DFT results

With r²SCAN+U, we obtain for Bi2MnF8 (space group C2/m) a size of the Mn NMR quadrupolar coupling CQ of 18.4 MHz and a highest Mn NQR frequency of 5.27 MHz. With r²SCAN, we obtain for Ba3Zr2O6 (space group I4/mmm) a shear modulus of 60.8 GPa, a Young's modulus E of 152 GPa, a Poisson coefficient of 0.25, a D_calc of 5.96 g/cm^3, a bulk modulus −V(∂P/∂V) of 94.0 GPa and an elastic anisotropy index Aᵁ of 0.50. With r²SCAN+U, we obtain for CsCr(SO4)2 (space group P-3) a mh (∥ ab) of 10 mₑ. Calculations on Nb6NiRu (space group Pm-3) with r²SCAN (remark: metallic, and in good metals electrons carry most of the heat) yield a K/G of 2.47, a P-wave velocity VP of 5.94 km s⁻¹, a transverse sound velocity of 3.04 km s⁻¹, a Debye-averaged speed of sound of 3.41 km s⁻¹, a Debye temperature TD of 397 K and a κph,min of 1.0 W/(m·K). Calculations on Mg2Ni3Zn (space group R-3m) with r²SCAN yield an EFG Vzz (Mg) of -0.44 ×10²¹ V/m², an asymmetry parameter of the electric field gradient at Mg of 0.00, a size of the Mg NMR quadrupolar coupling CQ of 2.12 MHz, a highest Mg NQR frequency of 0.635 MHz, an EFG Vzz (Ni) of -4.90 ×10²¹ V/m² and an asymmetry parameter of the electric field gradient at Ni of 0.26. With r²SCAN, we obtain for Sr4Co3C5 (space group P-1) a K/G of 2.33, a P-wave velocity VP of 4.91 km s⁻¹, a transverse sound velocity of 2.56 km s⁻¹, a Debye-averaged speed of sound of 2.87 km s⁻¹, a Debye temperature TD of 326 K and a κph,min of 0.81 W/(m·K). Calculations on BaIn2ZrCl8 (space group P2/m) with r²SCAN+rVV10 shifted to the HSE06 gap yield a long-wavelength index of refraction of 1.98, an electronic part of the relative permittivity (εel) of 3.92, a 589 nm refractive index of 2.11, a zero-frequency electronic birefringence Δn(0) of 0.200, an optical birefringence at 589 nm of 0.329 and an Abbe number Vd of 7.3. Calculations on WPt3 (space group I4/mmm) with r²SCAN yield a C_abs/V of a small sphere in water (400–700 nm) of 6.8 μm²/μm³ and a C_abs/V of a small sphere in water (700–1350 nm) of 3.6 μm²/μm³. With r²SCAN, we obtain for V6AlSb (space group Amm2) a maximum ρλ over the transport axes of 41.1 ×10⁻¹⁶ Ω m² and a transport spin polarisation of 30 %. Calculations on ordered Zr0.5Ti0.5Al (space group P4/mmm) with r²SCAN yield a 450 nm reflectance of 48 %, a 550 nm reflectance of 47 %, a 633 nm reflectance of 51 % and a 650 nm reflectance of 51 %. Calculations on AuZn2 (space group I4/mmm) with r²SCAN yield a DOS at the Fermi level of 0.24 per eV per atom. With r²SCAN+rVV10, we obtain for Cs2PbICl3 (space group I4mm) an iodine 5p band centre (filled states only, valence band top at zero) of -1.07 eV, a per-atom electron population of the occupied Cl(3p) states of 5.6 and a chlorine 3p band centre (filled states only, valence band top at zero) of -2.48 eV.